formula	space group	system	theory	result	experimental value
Ag2Nb	P6/mmm	12 GPa	r2SCAN	lattice constant a 4.575 Å; lattice constant c 2.649 Å; density 10.67 g/cm³; mean distance to the nearest neighbour 2.644 Å; mean distance from the Ag site to its 11 nearest neighbours 2.814 Å	-
Mo2Ti2C3	C2/m	-	r2SCAN	lattice constant a 10.06 Å; lattice constant b 3.046 Å; lattice constant c 5.273 Å; density 6.785 g/cm³; mean distance to the nearest neighbour 2.095 Å; β of the conventional cell 101.5 °	-
Si7C	Cm	-	r2SCAN	lattice constant a 13.63 Å; lattice constant b 3.634 Å; lattice constant c 6.329 Å; density 2.491 g/cm³; mean distance to the nearest neighbour 2.142 Å; β of the conventional cell 117.4 °	-
ordered PbSe0.5Te0.5	Pmm2	uniaxially strained by +2.4% along [010]	HSE06	lattice constant a 4.470 Å; lattice constant b 6.509 Å; lattice constant c 4.571 Å; density 7.753 g/cm³; mean distance to the nearest neighbour 3.058 Å; shortest distance from Pb to its first shell of neighbours 2.959 Å	-
ZnMg2O3	I4/mmm	uniaxially strained by +1.2% along [110]	r2SCAN	lattice constant a 3.002 Å; lattice constant c 12.62 Å; density 4.731 g/cm³; mean distance to the nearest neighbour 2.095 Å; shortest distance from Zn to its first shell of neighbours 2.107 Å; longest distance from Zn to its first shell of neighbours 2.139 Å	-
HfSr2O4	Pbam	-	HSE06	lattice constant a 6.034 Å; lattice constant b 10.27 Å; lattice constant c 3.351 Å; density 6.680 g/cm³; mean distance to the nearest neighbour 2.208 Å; shortest distance from O to its first shell of neighbours 2.058 Å	-
ZnVCaF6	P312	(0001) plane strained biaxially by +3.6%	HSE06	lattice constant a 5.543 Å; lattice constant c 4.625 Å; density 3.649 g/cm³; mean distance to the nearest neighbour 2.097 Å; shortest distance from Ca to its first shell of neighbours 2.313 Å; longest distance from Ca to its first shell of neighbours 2.313 Å	-
SnCuY3S7	P6_3	(0001) plane strained biaxially by +3%	r2SCAN	lattice constant a 10.03 Å; lattice constant c 6.010 Å; density 4.272 g/cm³; mean distance to the nearest neighbour 2.427 Å; shortest distance from Cu to its first shell of neighbours 2.235 Å; longest distance from Cu to its first shell of neighbours 2.235 Å	unstrained SnCuY3S7 (hexagonal, P63): a = 9.677 Å, density 4.468 g/cm³ (X-ray density)